With GGA-PBEsol, we obtain for HfAg5 (space group P-62m) a lowest optical phonon at the zone centre (negative if imaginary) of 69.48 cm⁻¹, a resistivity from phonons at 300 K (in the basal plane) of 20.19 μΩ cm, a resistivity from phonons at 300 K (along c) of 19.66 μΩ cm, an electron-phonon coupling constant λ of 0.394 and an electrons' mean free path at 300 K of 7.001 nm. With optB88-vdW, we obtain for SrSnN (space group P4/nmm) a formation energy of -0.60 eV per atom. Calculations on CsCdBi (space group P4/nmm) (+1.8% shear, axes [100] and [001]) with BEEF-vdW yield a density of states within about 0.2 eV of the Fermi level of 0.138 states/eV per atom. Calculations on cadmium oxide (space group Fm-3m) with optB88-vdW yield a density of states within about 0.2 eV of the Fermi level of 0.254 states/eV per atom and a mean Fermi velocity of 2.200 10⁵ m/s. With Stillinger-Weber (force field), we obtain for Zn2STe (space group C2) a volume of 24.2 Å³ per atom. With HSE06 hybrid DFT, we obtain for Ag2Ga2GeO6 (space group C2/m) a computed band gap of 2.43 eV. Calculations on Na2InAlSe4 (space group I-4) (on the lattice of Ag2InAlSe4) with r2SCAN meta-GGA (remark: without LO-TO splitting) yield a highest zone-center phonon frequency of 376 cm⁻¹. Calculations on WMo2Ta (space group P4/mmm) with r2SCAN meta-GGA yield an elastic constant C13 of 166.3 GPa, an elastic constant C33 of 468.4 GPa, an elastic constant C44 of 103.8 GPa, a Poisson's ratio (Hill average) of 0.305, a longitudinal speed of sound in a polycrystal of 5.497 km/s and a transverse speed of sound in a polycrystal of 2.913 km/s. With r2SCAN meta-GGA, we obtain for MgZnGeS4 (space group I-4) (-2.4% uniaxial strain parallel to [110]) a static dielectric constant of 7.9. With GGA-PBEsol, we obtain for Ta2W4Mo (space group R-3m) a density of states within about 0.2 eV of the Fermi level of 0.386 states/eV per atom, a shear modulus (Hill average) of 126.3 GPa, a Young's modulus (Hill average) of 330.1 GPa, an elastic constant C11 of 452.8 GPa, an elastic constant C12 of 198.1 GPa and an elastic constant C13 of 210.0 GPa. Calculations on Hg2B (space group P-3m1) with DFT-LDA yield a lowest optical phonon at the zone centre (negative if imaginary) of -112.1 cm⁻¹. Calculations on HgCd2STe2 (space group Cm) with GGA-PBEsol yield a shear modulus (Hill average) of 14.85 GPa, a Young's modulus (Hill average) of 40.28 GPa, a Poisson's ratio (Hill average) of 0.356, a longitudinal speed of sound in a polycrystal of 3.231 km/s, a transverse speed of sound in a polycrystal of 1.526 km/s and an elastic Debye temperature of 162.9 K. Calculations on BaMnWO6 (space group P312) with WC (remark: doubtful) yield a mean electron effective mass of 2.99 electron masses. Calculations on Ti6Nb3NiPd2 (space group Cmmm) (+2.25% shear strain between [100] and [001]) with r2SCAN meta-GGA yield a lowest optical phonon at the zone centre (negative if imaginary) of 81.34 cm⁻¹. Calculations on Y2VIr3 (space group R-3m) with GGA-PBEsol yield a bulk modulus of 192 GPa. Calculations on CsAu3S2 (space group P-3m1) with GGA-PBEsol yield a lowest optical phonon at the zone centre (negative if imaginary) of 40.73 cm⁻¹.